Within r²SCAN+rVV10, Tl₅TaSe₆ (#12) is found to have a Fermi-level DOS including spin-orbit effects of 0.25 per eV per atom.